{"formula": "Bi3SbTe6", "sg": "R-3m", "case": "potassium interstitial defect (K_i), ordered alloy", "xc": "HSE06", "distance from the K atom to its nearest neighbour, Te (charge +1) [Å]": 3.15}